DFT results

- parallel bilayer of WSi₂N₄ sliding from AbBcBbA BcCaCcB to AbBcBbA CaAbAaC stacking, under a normal load of 8 GPa, stacking sequence read from the bottom, uppercase = anion: optB86b-vdW (remark: not checked against measurements) shear domain wall energy (Frenkel-Kontorova model) 2.829 eV/nm, tensile-type domain boundary energy (Frenkel-Kontorova) 4.717 eV/nm, width of a tensile domain wall in the Frenkel–Kontorova model 6.79 nm
- an antiparallel bilayer of CdI2-type ZnCl2 sliding from AbC AcB to AbC BaC stacking, sites lettered from the bottom, anions in capitals: rev-vdW-DF2 (remark: not checked against measurements) shear domain wall energy (Frenkel-Kontorova model) 0.366 eV/nm, tensile-type domain boundary energy (Frenkel-Kontorova) 0.658 eV/nm, width of a tensile domain wall in the Frenkel–Kontorova model 5.70 nm